Computed values

MACE-MPA-0 (machine-learned potential) run on KMg₂RbSb₂ (P4mm, no. 99) finished: c44 = 11.82 GPa, Poisson's ratio from the Hill-averaged bulk and shear moduli = 0.250, polycrystalline longitudinal sound velocity = 3.407 km s⁻¹, transverse acoustic velocity vT in polycrystalline form = 1.968 km s⁻¹, Debye temperature ΘD from the average sound velocity = 200.9 K
HSEsol run on Al₂CuPt (Cmmm, no. 65) finished: atomic volume = 13.5 A^3/atom
DFT (PBEsol) run on AgInC4N4 (P-43m) finished: lowest zone-center optical phonon frequency (negative if imaginary) = 38.86 cm-1, average high-frequency dielectric constant = 2.337, isotropically averaged refractive index n(λ → ∞) = 1.529, optical anisotropy Δn (ne − no) = 0.000
mBEEF run on Mo₂N₅Nb₃ (P6̄m2, no. 187) finished: average DOS within approximately ±0.2 eV of the Fermi level = 0.391 states/eV per atom
HSE12s run on β-CNb₂ (P3̄1m, no. 162) finished: average DOS within approximately ±0.2 eV of the Fermi level = 0.334 states/eV per atom
PET-OMAD-S (machine-learned potential) run on Cu₃KNa₂P₂ (R3̄m, no. 166) (remark: without LO-TO splitting) finished: highest optical phonon frequency at Γ = 386 cm-1
HSE06 hybrid DFT run on C₅V₄W (P6̄m2, no. 187) finished: average DOS within approximately ±0.2 eV of the Fermi level = 0.648 states/eV per atom
r2SCAN meta-GGA run on IrMo (P4/mmm, no. 123) finished: electrical resistivity at 300 K = 7.4 μΩ-cm
HSE06 hybrid DFT run on MoSe₄V (P6̄m2, no. 187) finished: calculated VBM–CBM gap = 0.31 eV
PET-MAD-S 1.6 (machine-learned potential) run on BaN₂Ti (I4̄2d, no. 122) finished: lowest zone-center optical phonon frequency (negative if imaginary) = 86.37 cm-1
r²SCAN+SOC run on InGaSb2 (P4/nmm) finished: average DOS within approximately ±0.4 eV of the Fermi level = 0.363 states/eV per atom
DFT (PBEsol) run on In₄S₂SeTe₃ (P1, no. 1) finished: atomic volume = 31.1 A^3/atom
r2SCAN meta-GGA run on Na2TaBiO6 (R3) finished: ΔHf = -2.04 eV atom⁻¹
sX-LDA run on Na3TaSe4 (I-42m), at 1.5 GPa finished: calculated direct band gap = 2.941 eV
HSE06 hybrid DFT run on CaCdGaSr (F4̄3m, no. 216) finished: ΔHf = -0.34 eV atom⁻¹
rVV10 run on Bi₂In₂Se₅ (P3̄m1, no. 164) finished: atomic volume = 28.5 A^3/atom